{"formula": "bilayer α-In2Se3 with oppositely polarized layers (tetrahedral sides inward) sliding from AcBbA BcCaB into AcBbA CaAbC registry", "case": "at +2% biaxial strain, sites lettered from the bottom, anions in capitals", "xc": "r²SCAN+rVV10", "remark": "not checked against measurements; a layer's own planes slip at some shifts, so it may keep its form only by symmetry; a change to the β form may be easier than sliding", "sliding energy barrier [meV per unit cell]": 23.16, "sliding energy barrier per unit area [meV/Å^2]": 1.585}
{"formula": "cleavage of the Si–Si bond in the Si cluster model SiH(OH)2-SiH3 by aqueous F⁻", "case": "3 further explicit waters, etchant at 1 mol/L, an alternative to the lowest path found, associative path", "xc": "LC-ωPBE-D3(BJ)/SMD//B3LYP-D4", "remark": "this method missed its lab check", "ΔG‡(25 °C, largest rise from reactants or any earlier minimum) [kJ mol⁻¹]": 66.8}
{"formula": "gas-phase dissociative ionization e⁻ + BCl2(OiPr) → BCl2⁺ + OiPr + 2 e⁻", "xc": "ωB97M-V//ωB97X-D3(BJ)", "remark": "not checked against measurements", "reaction threshold energy from thermochemistry at 0 K [eV]": 13.16}
{"formula": "NH2 adsorbed on Ru(0001) precovered with 7.9 O per nm²", "case": "1.02 nm² cell", "xc": "r²SCAN+rVV10//rev-vdW-DF2", "remark": "the same calculation in rev-vdW-DF2 missed its lab check on clean surfaces", "E_form using NH3 gas and H2 gas as references [eV]": -0.51, "coverage-induced change in adsorption energy from the clean surface (positive if weaker) [eV]": 0.30}
{"formula": "gas-phase reaction PdCp(allyl) + H2O → Pd(allyl)(OH) + CpH", "xc": "CCSD(T)//PBE0-D3(BJ)", "remark": "not checked against measurements; the saddle lies below the separated products; the barrier from the reactants' complex may be much higher", "one-step activation enthalpy at 298 K relative to the separated reactants [kJ mol⁻¹]": 79.0}
{"formula": "diamond cubic Si", "sg": "Fd-3m", "case": "interstitial N, charge +1, no free-carrier scattering, 1e20 defects/cm³", "xc": "PBEsol (partly with r²SCAN force constants) + T-matrix and Boltzmann transport", "remark": "the same calculation in r2SCAN missed its lab check on dopants that give free carriers; from a small supercell, whose images affect the defect strongly; rough, as an atom is too loosely held to be harmonic", "loss of lattice thermal conductivity (LTC) at 300 K [%]": 57, "thermal resistivity increment ΔW (300 K) [m K/kW]": 10}
{"formula": "wurtzite GaN:Be (12.5% of cation sites) with compensating N vacancies (4.17% of N sites)", "case": "stress-free, one quasi-random Ga42Be6N46 cell, single domain", "xc": "r²SCAN+rVV10", "remark": "not checked against measurements", "stiffness matrix element C11 [GPa]": 333, "stiffness matrix element C12 [GPa]": 127, "stiffness matrix element C13 [GPa]": 93, "stiffness matrix element C33 [GPa]": 370, "stiffness matrix element C44 [GPa]": 87}
{"formula": "monoclinic (P21/c) ZrO2 with Mo on 6.25% of the cation sites and compensating vacancies on 3.12% of the cation sites", "case": "stress-free, one quasi-random Zr29Mo2O64 cell", "xc": "r²SCAN+rVV10", "remark": "not checked against measurements", "ε_∞ (mean)": 5.06}
{"formula": "polar orthorhombic HfO2 (space group Pca2₁)", "case": "(001) film at 0% biaxial strain, uniform polarization reversal with oxygen crossing the cation planes, through Pbcm", "xc": "r²SCAN+rVV10", "cell volume per cation at the saddle point [Å3]": 32.24, "calculated band gap E_g (at the transition state) [eV]": 4.99}
{"formula": "AuAl", "sg": "P21/m", "case": "aluminum-site vacancy, cell with β = 92°", "xc": "RPBE + transition-state theory with r²SCAN vibrations", "remark": "the same calculation in r2SCAN missed its lab check on diffusion in compounds; the path runs obliquely to this direction", "common logarithm of the defect's diffusion coefficient, in cm²·s⁻¹, at 300 °C across (100)": -8.2}
{"formula": "bare Cu(111) versus methylated amorphous SiO2 (a model of SiOCH), with 2.8 Si-CH3 and 1.4 OH per nm²", "case": "initial uptake of RuO4 after the inhibitor ethanethiol (100 Pa; a layer with a one-molecule gap in each cell wherever it stays), precursor at 10 Pa", "xc": "transition-state theory on r²SCAN+rVV10 (no better than guessing on published processes)", "remark": "this method missed its lab check on sticking probabilities; first steps on ideal surfaces, not a film's selectivity; one patch of a glass that a learned potential made; the slab may have a lower form; this approach missed its lab check on selectivity", "decadic logarithm of the uptake rate ratio r(Cu(111))/r(SiOCH) at 150 °C": 13.2}
{"formula": "amorphous indium gallium zinc oxide with an atomic ratio of In:Ga:Zn = 4:2:3", "case": "Zn atom (bonded to 4 O; 3.12 Å from the defect) at an O vacancy (charge 0; the missing O was bonded to 1 In, 1 Ga and 1 Zn; nearest metals Ga at 1.6 Å, Zn at 1.7 Å, In at 2.3 Å, In at 3.0 Å and Zn at 3.1 Å)", "xc": "r2SCAN meta-GGA", "remark": "such values missed their lab check; a learned potential made the glass; the sign means little, as η is near 1", "nuclear quadrupole coupling constant C_Q of ⁶⁷Zn [MHz]": 25.2, "quadrupolar asymmetry parameter η_Q": 0.92}
{"formula": "reaction MoH2(EtCp)2* + O* → MoH2(cyclo[C(CHCH3)CHCHCHCH])(EtCp)* + OH* on Mo(110)", "xc": "r²SCAN+rVV10//rev-vdW-DF2", "remark": "the same calculation in rev-vdW-DF2 missed its lab check", "activation energy E_a (reference: reactants adsorbed separately) [eV]": 1.40}
{"formula": "gaseous MoCpH(CO)3", "case": "name: tricarbonyl(cyclopentadienyl)hydridomolybdenum", "xc": "binary-encounter-Bethe (BEB) theory on Hartree-Fock orbitals with an ωB97M-V threshold", "remark": "not checked against measurements; Hartree-Fock's electronic state may differ from DFT's", "maximum total electron-impact ionization cross section [Å²]": 23.0, "electron energy at which the ionization cross section peaks [eV]": 82}
{"formula": "hafnium silicate (HfSiO4)", "sg": "I41/amd", "case": "phosphorus incorporated on the silicon sublattice complexed with a hafnium-site vacancy, charge -1, C1 symmetry, atom: the defect's O, with 1 O and 1 Si as neighbours", "xc": "r2SCAN meta-GGA", "remark": "further local modes may be missing", "largest eigenvalue of the on-site force-constant matrix (all other atoms held fixed) [eV/Å²]": 31.1, "self-force constant along the middle principal axis with the rest of the lattice frozen [eV/Å²]": 17.1, "on-site force constant along the softest direction (all other atoms fixed) [eV/Å²]": 5.51}
{"formula": "gaseous ZnHI⁺", "case": "doublet, cation of: hydridoiodozinc", "xc": "ωB97X-D3(BJ)", "zero-point vibrational energy [eV]": 0.179}
{"formula": "SiI2/TiSi(210) (Si termination, lattice parameters b < c < a)", "xc": "detailed balance with unit sticking on r²SCAN+rVV10//rev-vdW-DF2", "remark": "the same calculation in rev-vdW-DF2 missed its lab check on binding energies; a bond is so stretched that an adsorbate may be little more than its pieces", "lg(k_des/s⁻¹) at T = 200 °C": -15.4, "lg(k_des/s⁻¹) at T = 300 °C": -9.8, "lg(k_des/s⁻¹) at T = 400 °C": -5.9}
{"formula": "4-atom Cu cluster on β-Si3N4(0001) with 6.0 Si-H and 6.0 NH per nm²", "xc": "r²SCAN+rVV10", "remark": "this method missed its lab check; reactions weren't searched for, so a lower one may exist", "ΔE (surface-bond-breaking vs lowest-energy intact configuration) [eV]": -0.41}
{"formula": "α-cristobalite SiO2(101) slab with single (Q3) silanols at a coverage of 4.9 nm⁻²", "case": "surface O atom (bonded to H and Si, and to W of the adsorbate; donating an H bond to O; level with the adsorbate-free surface's top heavy atom) beside intact adsorbed WOF4, coverage 0.61 per nm²", "xc": "HSE06 ΔSCF on r²SCAN+rVV10 geometries", "remark": "its lab check passed, but had no case like this", "O 1s binding energy (referenced to the vacuum level of the adsorbate-free surface, calibrated to one measured line) [eV]": 539.40, "ΔBE(O 1s) vs. the substrate peak [eV]": 1.45}
{"formula": "acid hydrolysis of the Si–N bond in the silicon nitride cluster model SiF3-NH2 by H3O⁺ in aqueous solution", "case": "3 further explicit waters, etchant at 1 mol/L, associative path", "xc": "ωB97M-V/SMD//B3LYP-D4", "remark": "this method missed its lab check; probably too high, as the hydronium must stay beside the bond; ωB97M-V's Si-N barriers are far below those from measured etch rates", "gas-phase electronic component of the free-energy barrier at 25 °C [kJ mol⁻¹]": 30.1, "ΔΔG‡_solv (continuum model, 25 °C) [kJ mol⁻¹]": 53.5, "ΔZPE term of the free-energy barrier ΔG‡ at 25 °C [kJ mol⁻¹]": -14.3, "thermal enthalpy contribution to the Gibbs free energy of activation at 25 °C [kJ mol⁻¹]": 4.8, "entropic component of the activation free energy (−TΔS, 25 °C) [kJ mol⁻¹]": -14.3}
{"formula": "the gas-phase reaction Ti(NH2)4 → Ti(NH2)3 + NH2", "xc": "PBE0-D3(BJ)", "remark": "not checked against measurements", "bond strength as the dissociation enthalpy at T = 298 K [kJ mol⁻¹]": 344.7, "reaction entropy ΔS_r (298 K, 1 bar) [J/(mol K)]": 163}
{"formula": "gaseous C2F3I", "case": "name: trifluoroiodoethylene", "xc": "CCSD(T)//ωB97X-D3(BJ)", "vertical ionisation energy (VIE) [eV]": 9.63, "IE_ad [eV]": 9.37}
{"formula": "Y interstitial in a-InGaZnO4", "case": "charge +3, Fermi level at mid-gap, mean over cells' lowest sites", "xc": "r2SCAN meta-GGA", "remark": "not checked against measurements; a learned potential made the glass", "solution energy relative to bulk Y [eV]": -8.33, "dissolution energy with respect to a free Y atom [eV]": -12.44}
{"formula": "gallium arsenide (GaAs)", "sg": "F-43m", "case": "in shear on (111) along [-1-12], other stresses relaxed", "xc": "HSE06 on r²SCAN geometries", "remark": "on a coarse k-mesh that may miss the band edges", "energy gap E_g at the strain of maximum r2SCAN stress [eV]": 0.00}